DFT results

At the HSE06-D3(BJ)//r²SCAN+rVV10 level, the reaction O-SiMe2(NMe2)* + H → O-SiMe(NMe2)(CH2)* + H2 (hydrogen abstraction by a radical; following O-H* + SiMe2(NMe2)2 → O-SiMe2(NMe2)* + HNMe2; the grafted Si is bonded to one O of the surface) on α-cristobalite SiO2(101) with 4.9 single silanols per nm² (1.63 nm² cell) (remark: not checked against measurements) shows a precursor-state adsorption energy before reaction (negative = bound) of -0.05 eV, an overall reaction energy, from separated reactants to separated products of 0.05 eV, a product-complex energy relative to the separated reactants (products adsorbed, not yet desorbed) of -0.04 eV and a ΔE_des of the gaseous product of 0.09 eV.

According to HSE06-D3(BJ)//r²SCAN+rVV10, the reaction SiH4(g) → SiH3* + H* (dissociative adsorption) at the two atoms of one dimer (bare Si and bare Si) on otherwise Cl-covered Si(001)-2×1 (2.36 nm² cell) (remark: not checked against measurements) has a precursor-state adsorption energy before reaction (negative = bound) of -0.68 eV and an overall reaction energy, from the separated reactants to the product of -2.50 eV.